Calculated properties

wurtzite GaN (space group P63mc), Al on Ga's site next to Fe on Ga's site, charge 0, spin 5/2, about C1 symmetry, nucleus: Ga with 4 N at 1.95 Å, 3.2 Å from the atom with the most spin
functional: DD-PBE0 on HSE06 geometries
remark: the isotropic part lacks core polarization
Fermi contact term for ⁶⁹Ga: 7.13 MHz
⁶⁹Ga anisotropic hyperfine parameter b (A∥ = a + 2b): 1.00 MHz

GaAs (gallium(III) arsenide), N on the As site complexed with Sn on the Ga site (N$_{As}$–Sn$_{Ga}$), charge 0, spin 1/2, about C3v symmetry, nucleus: Ga with 4 As at 2.46 Å, 10.39 Å from the atom with the most spin, mean of 3 alike
functional: r²SCAN on HSE06 geometries
remark: a mean over unlike nuclei or directions; the isotropic part lacks core polarization; in a test radical the isotropic part was over 25% off the all-electron value
Fermi contact term for ⁶⁹Ga: 42.2 MHz
⁶⁹Ga anisotropic hyperfine parameter b (A∥ = a + 2b): 1.36 MHz

monoclinic gallia, Be on the Ga site complexed with Fe on the Ga site (Be$_{Ga}$–Fe$_{Ga}$), charge -1, spin 5/2, on the Ga site with 4 O at a mean 1.84 Å and the Ga site with 6 O at a mean 2.00 Å, about C1 symmetry, nucleus: Ga with 6 O at 1.92 to 2.18 Å, 2.94 Å from the atom with the most spin
functional: DD-PBE0 on HSE06 geometries
remark: the isotropic part lacks core polarization
Fermi contact term for ⁶⁹Ga: 5.07 MHz
⁶⁹Ga anisotropic hyperfine parameter b (A∥ = a + 2b): 0.75 MHz

GaP (gallium(III) phosphide), Zn on the Ga site complexed with a vacant P site (Zn$_{Ga}$–Va$_{P}$), charge +1, spin 1/2, about C3v symmetry, nucleus: Ga with 4 P at 2.36 to 2.39 Å, 3.7 Å from the atom with the most spin, mean of 3 alike
functional: DD-PBE0 on HSE06 geometries
remark: this charge is never the stable one; the isotropic part lacks core polarization
Fermi contact term for ⁶⁹Ga: 22.3 MHz
⁶⁹Ga anisotropic hyperfine parameter b (A∥ = a + 2b): 2.03 MHz